* dissociation of SiHOC(CF3)(CHC(CF3)(O))* into hfac* and SiH* on the Ir(111) surface, hfac: hexafluoroacetylacetonate: harmonic transition-state theory on optB88-vdW//rev-vdW-DF2 (remark: the same calculation in rev-vdW-DF2 missed its lab check on barriers) log10 k_fwd (s⁻¹) at 200 °C 6.7, log10 k_fwd (s⁻¹) at 300 °C 7.9, log10 k_fwd (s⁻¹) at 400 °C 8.8, 300 °C reverse rate constant per site at unit coverages, log10(k/s⁻¹) 10.5
* reaction HCl* + O* → OH* + Cl* on Mo(110): harmonic transition-state theory on optB88-vdW//rev-vdW-DF2 (remark: the same calculation in rev-vdW-DF2 missed its lab check on barriers; no saddle, as the path falls straight to the products) log₁₀(k1/s⁻¹), forward step, per site with θ = 1 for each adsorbed reactant, T = 200 °C 13.0, log₁₀(k1/s⁻¹), forward step, per site with θ = 1 for each adsorbed reactant, T = 300 °C 13.0, log₁₀(k1/s⁻¹), forward step, per site with θ = 1 for each adsorbed reactant, T = 400 °C 12.9, 300 °C reverse rate constant per site at unit coverages, log10(k/s⁻¹) 3.6
* ligand dissociation AlH2(N(CH3)3)* → AlH2* + N(CH3)3* on the Al/Rh-terminated (110) facet of RhAl: harmonic transition-state theory on r2SCAN+rVV10//rev-vdW-DF2 (remark: the same calculation in rev-vdW-DF2 missed its lab check on barriers) log10 k_fwd (s⁻¹) at 200 °C 4.7, log10 k_fwd (s⁻¹) at 300 °C 6.3, log10 k_fwd (s⁻¹) at 400 °C 7.4, 300 °C reverse rate constant per site at unit coverages, log10(k/s⁻¹) 8.2
* CCCC* dissociation to 2 C2* on the Si termination of CoSi2(111): harmonic transition-state theory on optB88-vdW//rev-vdW-DF2 (remark: the same calculation in rev-vdW-DF2 missed its lab check on barriers; the surface itself rearranges) log10 k_fwd (s⁻¹) at 200 °C 8.0, log10 k_fwd (s⁻¹) at 300 °C 9.0, log10 k_fwd (s⁻¹) at 400 °C 9.7, 300 °C reverse rate constant per site at unit coverages, log10(k/s⁻¹) 9.5
* dissociation of adsorbed CO2 into adsorbed CO and O on the Al/Ir-terminated IrAl(110) surface: harmonic transition-state theory on r2SCAN+rVV10//rev-vdW-DF2 (remark: the same calculation in rev-vdW-DF2 missed its lab check on barriers) log10 k_fwd (s⁻¹) at 200 °C 10.9, log10 k_fwd (s⁻¹) at 300 °C 11.4, log10 k_fwd (s⁻¹) at 400 °C 11.8, 300 °C reverse rate constant per site at unit coverages, log10(k/s⁻¹) -1.8, log10 of the reaction probability per gas-surface collision at 300 °C -0.2
* SiI2OCH(CH2N(CH3)2)(CH3)* + I* formation from SiI3OCH(CH2N(CH3)2)(CH3)* on (111)-oriented, Ni/Si-terminated NiSi: harmonic transition-state theory on optB88-vdW//rev-vdW-DF2 (remark: the same calculation in rev-vdW-DF2 missed its lab check on barriers; it probably has a faster way to split) log10 k_fwd (s⁻¹) at 200 °C 10.5, log10 k_fwd (s⁻¹) at 300 °C 10.9, log10 k_fwd (s⁻¹) at 400 °C 11.2, 300 °C reverse rate constant per site at unit coverages, log10(k/s⁻¹) -1.9, log10 of the reaction probability per gas-surface collision at 300 °C 0.0
* the reaction CH3C(C)C(C)CHCHCC* + O* → CH2C(C)C(C)CHCHCC* + OH* on Ru(0001): harmonic transition-state theory on RPBE//rev-vdW-DF2 log₁₀(k1/s⁻¹), forward step, per site with θ = 1 for each adsorbed reactant, T = 200 °C -1.6, log₁₀(k1/s⁻¹), forward step, per site with θ = 1 for each adsorbed reactant, T = 300 °C 0.9, log₁₀(k1/s⁻¹), forward step, per site with θ = 1 for each adsorbed reactant, T = 400 °C 2.6, 300 °C reverse rate constant per site at unit coverages, log10(k/s⁻¹) 8.0
* surface step RuCl2(CO)3* + AlCl3* → RuCl(CO)3* + AlCl4* on the aluminum-terminated (100) face of RuAl: harmonic transition-state theory on RPBE//rev-vdW-DF2 (remark: only an estimate, as no saddle converged) log₁₀(k1/s⁻¹), forward step, per site with θ = 1 for each adsorbed reactant, T = 200 °C 6.7, log₁₀(k1/s⁻¹), forward step, per site with θ = 1 for each adsorbed reactant, T = 300 °C 7.7, log₁₀(k1/s⁻¹), forward step, per site with θ = 1 for each adsorbed reactant, T = 400 °C 8.3, 300 °C reverse rate constant per site at unit coverages, log10(k/s⁻¹) 5.8
* surface reaction Al(CH3)3(ads) + CuCl(ads) → Al(CH3)3Cl(ads) + Cu(ads) on Al-terminated θ-CuAl2(001): harmonic transition-state theory on optB88-vdW//rev-vdW-DF2 (remark: the same calculation in rev-vdW-DF2 missed its lab check on barriers) log₁₀(k1/s⁻¹), forward step, per site with θ = 1 for each adsorbed reactant, T = 200 °C 7.7, log₁₀(k1/s⁻¹), forward step, per site with θ = 1 for each adsorbed reactant, T = 300 °C 8.5, log₁₀(k1/s⁻¹), forward step, per site with θ = 1 for each adsorbed reactant, T = 400 °C 9.0
* reaction TaNF* → TaN* + F* on N-terminated ε-TaN(10-11): harmonic transition-state theory on optB88-vdW//rev-vdW-DF2 (remark: the same calculation in rev-vdW-DF2 missed its lab check on barriers) log10 k_fwd (s⁻¹) at 200 °C 3.3, log10 k_fwd (s⁻¹) at 300 °C 4.9, log10 k_fwd (s⁻¹) at 400 °C 6.1, 300 °C reverse rate constant per site at unit coverages, log10(k/s⁻¹) 6.9
* MoO2Cl2* + Si* → MoO2Cl* + SiCl* on Si-terminated tetragonal MoSi2(112): harmonic transition-state theory on optB88-vdW//rev-vdW-DF2 (remark: the same calculation in rev-vdW-DF2 missed its lab check on barriers; the surface itself rearranges) log₁₀(k1/s⁻¹), forward step, per site with θ = 1 for each adsorbed reactant, T = 200 °C 6.0, log₁₀(k1/s⁻¹), forward step, per site with θ = 1 for each adsorbed reactant, T = 300 °C 7.2, log₁₀(k1/s⁻¹), forward step, per site with θ = 1 for each adsorbed reactant, T = 400 °C 8.1, 300 °C reverse rate constant per site at unit coverages, log10(k/s⁻¹) 3.6
* Co(cyclo-CCHCHCHCH)* → Co* + cyclo-CCHCHCHCH* on Co(0001): harmonic transition-state theory on optB88-vdW//rev-vdW-DF2 (remark: the same calculation in rev-vdW-DF2 missed its lab check on barriers; the saddle has no imaginary mode on a rigid slab) log10 k_fwd (s⁻¹) at 200 °C 4.9, log10 k_fwd (s⁻¹) at 300 °C 6.3, log10 k_fwd (s⁻¹) at 400 °C 7.2, 300 °C reverse rate constant per site at unit coverages, log10(k/s⁻¹) 11.2